Within transition-state theory on HSE06-D3(BJ)//r2SCAN+rVV10 with a ωB97M-V cluster correction, the reaction O-WF5* + MeOH → O-WF4(OMe)* + HF (co-reactant's ligand exchange; following O-H* + WF6 → O-WF5* + HF; the grafted W is bonded to one O of the surface) on (101) face of α-cristobalite (SiO2) bearing 4.9 single silanols (≡Si–OH) per square nanometre (1.63 nm² surface cell) (remark: r2SCAN+rVV10 missed its lab check on barriers) is found to have a log10(k/s⁻¹) from the adsorbed state at 300 °C of 1.5 and a log10(k/s⁻¹) from the adsorbed state at 400 °C of 2.7.
Within transition-state theory on RPBE//r2SCAN+rVV10, the etch step (*N)2(*NH)Si(NH2) + HF(g) + NH3(g) → (*N)(*NH)SiF(NH2) + *NH + NH3(g) (HF breaking the Si-N back bond (to *N), with NH3 as the proton's relay) on amorphous Si3N4 with 4.3 NH2 and 4.3 NH per nm² (at the Si that starts bonded to N at 1.71, N at 1.71, N at 1.81 and N at 1.85 Å, whose 1.81 Å bond breaks, 1.16 nm² cell) (remark: r2SCAN+rVV10 missed its lab check on barriers; a lower path may exist; a proton is already shared or passed in the adsorbed state; its edge-sharing tetrahedra may be unusually reactive; one patch of a glass that a learned potential made; one site of one small amorphous model; the surface is metastable, as it has a lower form) is found to have a log10(k/s⁻¹) for barrier crossing from the adsorbed state at 25 °C of -24.8, a log10(k/s⁻¹) for barrier crossing from the adsorbed state at 250 °C of -8.3 and a log10(k/s⁻¹) for barrier crossing from the adsorbed state at 600 °C of 0.6.